Simulation summary

Calculations on RbKZn2Bi2 in P-3m1 (on the lattice of RbKZn2Sb2) with GGA-PBEsol yield a D(E) averaged from about 0.2 eV below to about 0.2 eV above E_F of 0.041 states/eV per atom.

With HSE06 hybrid DFT, we obtain for HP3-silicon disulfide (-1.5% uniaxial deformation along [001]) a calculated lowest direct bandgap of 4.310 eV.

With r2SCAN meta-GGA, we obtain for BeHg3Te4 in P-43m a lowest optical-branch frequency at the BZ center (negative for an imaginary mode) of 17.16 cm-1.

With GGA-PBEsol, we obtain for Hg₂GeSiAs₄ in I-4 (-1% uniaxial deformation along [001]) (remark: without LO-TO splitting) a maximum zone-center phonon frequency (no LO-TO splitting) of 363 cm-1.

Calculations on PtTa in Pmma (-2% uniaxial deformation along [001]) with EAM (force field) (remark: doubtful: it relaxed to a cell whose proportions differ from the given one's by over 8%) yield an energy relative to the unstrained structure of 2.895 meV atom⁻¹ and a longitudinal stress in uniaxial tension (+) or compression (−) of -2.801 GPa.

With DFT-LDA, we obtain for TiRhNi2 in I4/mmm a total magnetic moment per atom of 0.0 μB/atom.

With BEEF-vdW, we obtain for Hf₂P₂TeSe in Imm2 a mean atomic volume of 20 Å3/atom.

With PET-MAD-S 1.6 (machine-learned potential), we obtain for Pb₂SiGeC₂ in P3m1 a formation energy of 0.8 eV atom⁻¹.

Calculations on TiSiC₂ in R3m (-1% uniaxial deformation along [0001]) with GGA-PBEsol yield a mean atomic volume of 12 Å3/atom.

Calculations on L12 Co₃Ti (-2.4% equibiaxial strain in (111)) with PBEsol+DMFT yield a calculated E_gap of 0.0 eV.

Calculations on CdSbP in C2 with DFT-LDA yield a lowest optical-branch frequency at the BZ center (negative for an imaginary mode) of 46.16 cm-1.

Calculations on Cd₂KRbAs₂ in C2/m with r2SCAN meta-GGA yield a mean atomic volume of 31 Å3/atom.